We ran DFT (r2SCAN) on an O atom (bonded to 4 In; 3.16 Å from the defect) at an O vacancy (charge +2; the missing O was bonded to 1 In and 3 Zn; nearest metals Zn at 2.2 Å, Zn at 2.6 Å, In at 2.7 Å, Zn at 2.7 Å and Zn at 3.3 Å) in amorphous multicomponent oxide with In, Ga and Zn cations in a mole ratio of 3:1:1 (remark: not checked against measurements; a learned potential made the glass; without the cell's charged background, about 0.2 eV higher per unit of positive charge; with the core hole its sign may differ) and found that its O 1s binding energy shift in the initial-state approximation, relative to the O mean in the pristine film is 0.05 eV and its initial-state ΔBE(O 1s) vs. the same atom without the defect is -0.12 eV.
When an O vacancy in amorphous In-Ga-Zn oxide (In:Ga:Zn = 2:3:1) (174-atom sample no. 8, Fermi level at the conduction band minimum, against ½O2) is calculated with DFT (r2SCAN) (remark: a learned potential made the glass; not checked against measurements; corrected for the glass's own relaxation), the E_form,min + E_mig (long-range), charge +2 is 3.22 eV.
When the Cu vacancy in CuAl (C2/m) (cell with β = 125°) is calculated with RPBE (remark: the same calculation in r2SCAN missed its lab check on diffusion in compounds; the path runs obliquely to this direction), the c-axis migration barrier is 1.16 eV and the defect formation energy plus migration barrier along the c axis, stoichiometric crystal at 300 °C is 1.48 eV.
When a Cl atom (bonded to 3 W of the surface; one of 2 alike) of the adsorbed product of the step MoO2Cl* → MoO2* + Cl* (earlier: MoO2Cl2 dissociates at its bond to Cl) on clean W(110) (coverage 0.88 per nm²) is calculated with RPBE ΔSCF on r²SCAN+rVV10 geometries (remark: not checked against measurements; the product may have lower forms), the ΔE_B(Cl 2p3/2) relative to Mo-bonded Cl in MoO2Cl2 gas with the surface's pre-adsorption work function added is -2.08 eV.
We ran HSE06 on r²SCAN geometries on a Ga atom (bonded to 6 O; 3.97 Å from the defect) at an O vacancy holding two H (charge 0; as two H on metals; the missing O was bonded to 4 In; nearest metals In at 1.9 Å, In at 2.4 Å, In at 2.6 Å, In at 3.5 Å and In at 3.6 Å) in amorphous multicomponent oxide with In, Ga and Zn cations in a mole ratio of 2:1:1 (remark: such values missed their lab check; a learned potential made the glass; includes a lasting rearrangement of the glass; the sign means little, as η is near 1) and found that its ⁷¹Ga quadrupolar coupling constant C_Q is 6.9 MHz.
When a Ga atom (bonded to 5 O at 1.88 to 2.07 Å) in amorphous In-Ga-Zn oxide (In:Ga:Zn = 4:1:1) (defect-free, quenched sample 1) is calculated with DFT (r2SCAN) (remark: such values missed their lab check; a learned potential made the glass; the sign means little, as η is near 1), the ⁷¹Ga quadrupolar coupling constant C_Q is 8.6 MHz and the quadrupolar asymmetry parameter η_Q is 0.99.
When Ag diffusion via vacancies in Ti2AlC (P63/mmc) (on Al's site, paired with a vacancy of Al) is calculated with RPBE on r²SCAN geometries (remark: not checked against measurements), the binding energy of the solute–vacancy pair (positive values mean binding) is 0.14 eV.
We ran TASK on a stack of SiO2 on Ge(001) (interface 2) (remark: one small model of the interface; the same calculation in HSE06 missed its lab check) and found that its ΔE_V = E_V(Ge) − E_V(a-SiO2) is 3.41 eV and its electron barrier height from the Ge CBM to the amorphous SiO2 CBM is 4.37 eV.
When wurtzite AlN with 4.17% Li and 4.17% V on the cation sublattice (stress-free, one quasi-random Al44Li2V2N48 cell, uniform polarization reversal through the layered hexagonal structure) is calculated with r²SCAN+rVV10, the average anion displacement relative to the cations is 1.165 Å and the path-averaged effective charge of an anion is -2.99 e.
When the N2/Cu2O(111) adsorption system with a bare substrate (coverage 0.81 per nm², intact) is calculated with r²SCAN+rVV10 (remark: distant slab atoms move, so it may depend on the cell's size; the surface is metastable, as it has a lower form), the net atoms-in-molecules (Bader) charge on the adsorbate is -0.10 e and the adsorbate-induced shift of the vacuum level is -0.25 eV.
We ran hybrid DFT (HSE06) on interstitial Ga (Ga_i) diffusion in Si-I (path: the lowest for long-range travel, charge +1) (remark: the same calculation in r2SCAN missed its lab check) and found that its lowest principal value of the elastic dipole difference, saddle point minus orientation-averaged ground state (positive = expansive) is -9.1 eV, its second-largest eigenvalue of the migration dipole tensor P_sad − ⟨P_gs⟩, ground state averaged over its orientations, positive sign for dilation is 6.8 eV and its ΔP_max, largest principal elastic dipole of the transition state after subtracting the orientation-averaged ground-state dipole (positive for dilatation of the crystal) is 6.8 eV.
We ran r²SCAN on r²SCAN+rVV10 geometries on P-doped 2H-MoS2 (P63/mmc) with 1% of S sites substituted (3.7×10²⁰ cm⁻³) (bulk layered crystal, periodic array of neutral dopants, at the undoped r2SCAN+rVV10 lattice, no spin-orbit coupling) (remark: the same calculation in HSE06 missed its lab check) and found that its rigid-band optical mass of the undoped host at the same hole density is 0.785 m0 and its unscreened plasma frequency ħω_p (rigid-band model of the undoped host, same hole density) is 0.805 eV.